When interstitial H near the interface of Si₃N₄ with GaN of either polarity (1.8 Å into the amorphous Si3N4 from interface 2, the N face, (000-1), of GaN against Si3N4, bonded to 1 N at charge +1, bonded to 1 Si at charge -1) is calculated with HSE06 (remark: one site in one model; one charge is only metastable; its depth differs with its charge; this method missed its lab check; includes rebonding), the ΔQ (+1/-1) is 11.8 amu^½ Å.
When Mo(C6H6)2 adsorbed on a full inhibitor layer of acetylacetone (enol) (bound by Hacac → C5H7O2* + ½ H2; 3.4 per nm²), less one molecule per cell, on bare TiN(100) (1.78 nm² cell) is calculated with transition-state theory on rev-vdW-DF2//r²SCAN+rVV10 (remark: not checked against measurements; a structure isn't fully relaxed; its electronic state is in doubt; with estimated vibrations), the 150 °C rate constant for desorption as the intact molecule, as log10(k/s⁻¹) is 12.5.
When Li and Ti co-doped wurtzite GaN (4.17% and 8.33% of cation sites, respectively) (stress-free, one quasi-random Ga42Ti4Li2N48 cell, single domain) is calculated with r2SCAN (remark: not checked against measurements), the piezoelectric stress constant e33 is 0.76 C/m², the piezoelectric stress constant e31 is -0.36 C/m², the piezoelectric stress constant e15 is -0.23 C/m² and the thin-film piezoelectric stress constant e31,f (clamped) is -0.57 C/m².
When an In atom (neighbours O at 2.09, 2.10, 2.10, 2.12 and 2.15 Å; nearest metal Zn at 3.19 Å; 2.67 Å from the defect) at interstitial H (charge +1; as a hydroxyl; nearest metals Ga at 2.5 Å, In at 2.7 Å, In at 2.7 Å, In at 2.8 Å and Zn at 3.1 Å) in low-density amorphous InGaZnO₄ (5.53 g/cm³) is calculated with r2SCAN (remark: not checked against measurements; a learned potential made the glass; without the cell's charged background, about 0.2 eV higher per unit of positive charge; with the core hole its sign may differ), the initial-state In 1s core-level binding energy shift relative to the In average in the defect-free film is 0.02 eV and the change in the atom's initial-state In 1s binding energy on introducing the defect is -0.25 eV.
When the gas-phase ion-pair formation e⁻ + Ca(O2CH)2 → Ca(O2CH)⁺ + O2CH⁻ + e⁻ is calculated with CCSD(T)//ωB97X-D3(BJ) (remark: not checked against measurements), the 0 K thermochemical threshold energy is 7.87 eV.
We ran PBEsol + Boltzmann transport with a constant mean free path on K2SnBi in Pbcm (r2SCAN structure, axes c < a < b) (remark: the same calculation in r2SCAN missed its lab check; without dispersion, so weakly bound layers or chains may lie too far apart; so anisotropic that a polycrystal's value can lie far from the mean) and found that its 295 K Hall concentration (unsigned, from the mean Hall coefficient) is 0.0650 ×10²² cm⁻³ and its 295 K Hall mobility per nm of MFP is 14.1 cm²/Vs.
When the anatase polymorph of TiO₂ doped substitutionally with 1 Al (for Ti) and interstitially with 1 Li per 8 formula units (lowest arrangement found, stress-free, space group P222, the ideal anatase cell's axes a ≤ b) is calculated with r²SCAN+rVV10 (remark: this method missed its lab check), the ω_soft (E ∥ a) is 199 cm^-1, the soft TO mode frequency for E ∥ b is 199 cm^-1, the c-axis soft-mode frequency is 76 cm^-1, the relative contribution of the soft mode to the lattice dielectric constant along a is 0.12, the b-axis soft-mode contribution normalized to the b-axis ionic dielectric constant is 0.12 and the soft-mode share of the c-axis lattice permittivity is 0.30.
We ran r²SCAN ΔSCF on r²SCAN+rVV10 geometries on a surface Co atom (bonded to 7 Si, and to Si of the adsorbate; 0.5 Å below the adsorbate-free surface's top heavy atom) beside reacted SiH3Cl (split into SiH3 (on Co and Si) and Cl (on Co and Si)) on clean Si-Co-Si trilayer-terminated CoSi₂(111) (coverage 0.91 per nm²) (remark: its lab check passed, but had no case like this; its calibration, in a metal, may not carry over; other products may be lower) and found that its Fermi-referenced Co 2p3/2 XPS binding energy calibrated to a single measured peak is 778.86 eV.
When the cleavage of the Ge–Si bond by aqueous F⁻ in the Ge(SiH₃)F₂-SiH₃ cluster model of SiGe (3 further explicit waters, etchant at 1 mol/L, an alternative to the lowest path found, associative path) is calculated with LC-ωPBE-D3(BJ)/SMD//B3LYP-D4 (remark: this method missed its lab check; rough, as a constrained structure stands in for a saddle; ωB97M-V's barriers for Ge and SiGe are far above those from measured etch rates), the Δ‡G at 25 °C (greatest increase from the reactants or any preceding local minimum) is 157.1 kJ mol⁻¹.
We ran ωB97M-V/SMD//B3LYP-D4 with no outer waters on [In(SO₄)(OH)(H₂O)₄] in aqueous solution (octahedral, singlet, ligand bound by 1 sulfuryl O; ligand, in any protonation state: sulfate) and found that its IAO charge on In is 1.62 e, its SO₄ ligand charge (IAO) is -1.53 e, its IAO group charge averaged over the water ligands is 0.13 e, its hydroxo ligand charge q(OH) from IAO population analysis is -0.61 e and its intrinsic atomic orbital (IAO) charge of the most positive hydrogen is 0.440 e.
When the removal of one surface atom as AlF3(g) on aluminum (111) surface, bare before adsorption, with 29.0 × 10¹⁴ F atoms/cm² adsorbed (0.83 nm² cell) is calculated with r²SCAN+rVV10 (remark: not checked against measurements; a rebuilt layer, which a real surface needn't reach; an upper bound), the lowest-energy removal cost among the sites examined, any ligands taken off the surface is 5.89 eV.
When the bcc Mo(110) / MnP-type NiSi(010) junction (listed from the bottom up, matched at 12:3 surface cells, strained by up to 1%, each crystal's close-packed rows turned from the last one's by 22°) is calculated with r2SCAN (remark: this method missed its lab check; an idealized interface), the work of adhesion between lower molybdenum and upper NiSi is 3.95 J/m².
When Nb3P in P42/n is calculated with rev-vdW-DF2 (remark: not checked against measurements), the ΔHf(298 K) from Nb(s) and P(s, black), harmonic approximation is -0.660 eV/atom.
We ran RPBE//PBE0-D3(BJ) on the gas-phase reaction Al(Me-amd)(C2H5)2 → Al(Me-amd)(C2H5) + C2H5 (Me-amd: N,N'-dimethylacetamidinate) (remark: not checked against measurements) and found that its heat of reaction, ΔH, at 298 K is 277.3 kJ mol⁻¹.
We ran HSE06 on interstitial C in diamond cubic Si in Fd-3m (charge +1, spin 1/2, about C2v symmetry, nucleus: Si with 4 Si at 2.29 to 2.36 Å, 3.39 Å from the atom with the most spin, mean of 2 alike) (remark: the isotropic part lacks core polarization) and found that its isotropic HFCC of ²⁹Si is -32.8 MHz and its ²⁹Si anisotropic hyperfine parameter b (with A∥ = a + 2b) is -6.05 MHz.
When an F atom (bonded to Al of the surface) of reacted HF (split into F (on Al) and H (on O)) on amorphous Al₂O₃ bearing 7.2 OH groups per square nanometer (coverage 0.90 per nm²) is calculated with r²SCAN ΔSCF on r²SCAN+rVV10 geometries (remark: not checked against measurements; one small patch, and a learned potential made the glass; the surface is metastable, as it has a lower form; other products may be lower), the F 1s XPS chemical shift referenced to the F atom bonded to H in the free HF molecule is -4.39 eV, the F 1s XPS shift due to initial-state effects, relative to H-bound F in HF vapor is -2.06 eV and the screening contribution to the F 1s binding energy shift with respect to F bound to H in gaseous HF is -2.33 eV.
We ran r²SCAN ΔSCF on an In atom (with a share of the trapped electrons; neighbours O at 2.06, 2.16, 2.27 and 2.47 Å; nearest metal In at 2.80 Å; 3.88 Å from the defect) at interstitial H (charge -1; as a hydroxyl; nearest metals In at 2.7 Å, In at 2.7 Å, In at 2.7 Å, In at 2.8 Å and In at 2.9 Å) in amorphous In-Ga-O with In:Ga = 3:1 (remark: not checked against measurements; a learned potential made the glass; it may ionize in a larger cell; metals trap two of the electrons, and in HSE06 such forms are almost never as stable as charge +1; without the cell's charged background, about 0.2 eV higher per unit of positive charge) and found that its In 3d binding energy relative to the average for indium in the defect-free film is -0.80 eV.
We ran r²SCAN+rVV10 on the point defect Niᵢ in greenockite (cadmium sulfide) (remark: a lower state may be missing) and found that its number of unpaired electrons (q = +2) is 2, its number of unpaired electrons (q = +1) is 1, its number of unpaired electrons (q = 0) is 0.0, its μ_Ni in the PAW sphere at defect charge state q = +2 is 1.36 Bohr magnetons and its μ_Ni in the PAW sphere at defect charge state q = +1 is 0.83 Bohr magnetons.
When the reaction Ru(tmm)(CO)3 → Ru(tmm)(CO)2* + CO (Ru(tmm)(CO)3 = tricarbonyl(trimethylenemethane)ruthenium) at a full inhibitor layer of (dimethylamino)trimethylsilane (bound by SiMe3(NMe2) + H* → SiC3H9* + C2H7N; 2.0 per nm²), less one molecule per cell, on (0001) surface of β-Si₃N₄ with 6.0 OH and 6.0 NH groups per square nanometre (1.50 nm² cell, gas at 10 Pa) is calculated with transition-state theory on rev-vdW-DF2//r²SCAN+rVV10 (remark: not checked against measurements; an unconfirmed saddle; the slab has a lower form; with estimated vibrations), the kB T² d ln k/dT for the reaction from the adsorbed state at 250 °C is 1.63 eV, the base-10 logarithm of the unimolecular rate constant from the adsorbed state in s⁻¹ at 250 °C is -2.2, the log10 kr (reverse reaction, kr in s⁻¹) at 250 °C is 9.4 and the log10 of the reactive sticking coefficient at 250 °C is -15.3.
We ran r2SCAN on Li and Al co-doped wurtzite ZnO (8.33% and 8.33% of cation sites, respectively) (stress-free, one quasi-random Zn40Li4Al4O48 cell) (remark: not checked against measurements) and found that its static dielectric tensor component ε11 = ε22 at constant strain (3 ∥ c) is 8.70 and its clamped static relative permittivity along the c axis is 9.88.
When N_O in amorphous Ga-Zn oxide (Ga:Zn = 2:1) (charge +1, as N bonded to an O, with O bonded to Ga at 1.86 Å, Zn at 2.09 Å, and N bonded to Ga at 1.91 Å, Ga at 1.99 Å, Ga at 2.07 Å) is calculated with r2SCAN (remark: a learned potential made the glass), the r(O–N) is 1.515 Å, the highest harmonic vibrational frequency of the defect atoms (host fixed) is 839 cm^-1, the net Bader charge of that oxygen atom is -0.90 e and the net Bader charge of that nitrogen atom is -0.95 e.
When off-center Cl on Si's site in LuSi in Cmcm is calculated with LAK + defect scattering theory (remark: not checked against measurements), the average residual resistivity per at.% over crystal directions, dilute limit is 33.5 μΩ cm per at.%.
When an O atom (of a hydroxyl; neighbours Ga at 1.91 Å (which has 5 O), Ga at 2.08 Å (5 O), In at 2.52 Å (6 O); H at 0.978 Å; 0.98 Å from the defect) at interstitial H (charge +1; as a hydroxyl; nearest metals Ga at 2.4 Å, In at 2.4 Å, Ga at 2.6 Å, Ga at 2.6 Å and In at 2.8 Å) in amorphous In-Ga oxide (In:Ga = 2:1) is calculated with r2SCAN (remark: not checked against measurements; a learned potential made the glass; includes a lasting rearrangement of the glass; without the cell's charged background, about 0.2 eV higher per unit of positive charge; with the core hole its sign may differ), the initial-state O 1s core-level binding energy shift relative to the O average in the defect-free film is 1.08 eV and the change in the atom's initial-state O 1s binding energy on introducing the defect is 0.93 eV.
We ran r²SCAN with half a core hole on an O atom (neighbours Zn at 1.83 Å (which has 3 O), In at 2.09 Å (5 O), In at 2.11 Å (6 O); 2.98 Å from the defect) at an O vacancy (charge +2; the missing O was bonded to 2 In and 2 Zn; nearest metals Zn at 1.9 Å, In at 2.2 Å, In at 2.3 Å, Zn at 2.5 Å and In at 3.6 Å) in amorphous oxide with a metal composition of In:Ga:Zn = 3:1:2 (1 eV broadening, energy scale calibrated to ZnO's measured peak) (remark: such values missed their lab check; a learned potential made the glass) and found that its O K-edge XANES onset energy at σ = 0.25 Mb is 531.68 eV, its O K-edge XAS centroid (528–548 eV) is 538.61 eV, its energy position of peak 1 of 4 in the O K-edge X-ray absorption near-edge structure is 534.2 eV, its absorption peak position E_peak at the O K edge (peak 2 of 4) is 539.8 eV, its position of the 3rd of 4 oxygen K-edge X-ray absorption peaks is 542.4 eV and its O K-edge XAS peak position (4th of 4 peaks) is 546.0 eV.
When thermal ALD of Al3Sc on Al/Sc-terminated Al3Sc(111) from ScCp3, then AlH3(N(CH3)3) (doses: 10 Pa for 2 s then 100 Pa for 10 s, with 5 s purges) is calculated with a mean-field microkinetic model on rev-vdW-DF2 (worse than guessing on published processes) (remark: this model missed its lab check; the precursor already loosens a ligand as it lands; the model has no sink for the precursor's carbon, so any that stays limits growth; saturation is unsure, as dense layers rebuild the surface; the cycles deposit an excess of the co-reactant's metal, with solid AlN favoured), the net growth per cycle (GPC) of Al at 300 °C is 1.2e+07 atoms/nm² and the net growth per cycle (GPC) of Sc at 300 °C is 0.097 atoms/nm².
When gaseous Ir(CO)(NO) (name: carbonyl(nitrosyl)iridium) is calculated with PBE0-D3(BJ)//ωB97X-D3(BJ) (remark: not checked against measurements), the E(neutral) − E(anion) with both at the neutral equilibrium geometry is 1.25 eV and the VDE (anion) is 1.90 eV.
When a single gas-phase pair of neutral Mn and Kr atoms (lowest electronic state found, spin-unrestricted) is calculated with scalar-relativistic r²SCAN, the net unpaired electron count at an internuclear distance of 0.25 Å is 1, the net unpaired electron count at an internuclear distance of 0.3 Å is 1, the net unpaired electron count at an internuclear distance of 0.35 Å is 3, the net unpaired electron count at an internuclear distance of 0.4 Å is 3, the net unpaired electron count at an internuclear distance of 0.45 Å is 3 and the net unpaired electron count at an internuclear distance of 0.5 Å is 3.
We ran optB88-vdW//rev-vdW-DF2 on the surface reaction AlBrI* → AlI* + Br* on the Al-terminated γ-TiAl(110) surface (remark: the same calculation in rev-vdW-DF2 missed its lab check) and found that its activation energy (Ea) relative to the adsorbed reactant state is 0.28 eV.
When near-interface O vacancy in Al₂O₃/Al₀.₂₅Ga₀.₇₅N(0001) (1.1 Å into the amorphous Al2O3 from interface 1, the Ga face, (0001), of Al0.25Ga0.75N against Al2O3, at a site bonded to 2 Al + 1 Ga) is calculated with HSE06 (remark: one site in one model; a metastable level; a lower structure may be missing; this method missed its lab check), the Fermi level position above the Al₀.₂₅Ga₀.₇₅N VBM where the stable charge state changes between +2 and +1 is 2.61 eV, the trap level (+2/+1) below EC of Al₀.₂₅Ga₀.₇₅N is 1.10 eV, the +2/+1 trap level above the valence band edge of amorphous Al₂O₃ is 2.92 eV and the EC − Et (+2/+1, a-Al₂O₃) is 2.51 eV.
When the reaction [C5H14NSi]* + GaMe3 → Me* + [C5H14NSi]GaMe2* (GaMe3 = trimethylgallium) at a full inhibitor layer of (dimethylamino)trimethylsilane (bound by SiMe3(NMe2) → SiC5H14N* + ½ H2; 2.0 per nm²) on clean (110) facet of Mo (1.54 nm² cell, gas at 10 Pa) is calculated with transition-state theory on r²SCAN+rVV10 (remark: not checked against measurements; from a constrained structure, not a true saddle; the product can fall back, so it assumes a further step that takes 1 s; with estimated vibrations), the log10 of the net rate per site in s⁻¹ at 150 °C, for this reaction in the absence of competing ones is -15.9, the log10 of the net rate per site in s⁻¹ at 250 °C, for this reaction in the absence of competing ones is -15.6 and the log10 of the net rate per site in s⁻¹ at 350 °C, for this reaction in the absence of competing ones is -15.3.
We ran ωB97M-V//ωB97X-D3(BJ) on gaseous CF3CF2CHOH (remark: not checked against measurements) and found that its AEA (anion rearranges) is 3.55 eV.
When the reaction O-H* + Hf(NMe2)4 → O-Hf(NMe2)3* + HNMe2 (first ligand exchange) on hydroxylated (0001) surface of wurtzite-type ZnO, bearing 5.6 bridging OH groups per square nanometre (1.08 nm² cell) is calculated with r²SCAN+rVV10 (remark: not checked against measurements; the polar slab has an unscreened field), the adsorption energy before reaction (negative if bound) is -2.93 eV, the energy change on going from the separated reactants to the separated products is -3.06 eV, the reaction energy from separated reactants to adsorbed products, before desorption is -3.46 eV and the desorption energy of the gas-phase product is 0.41 eV.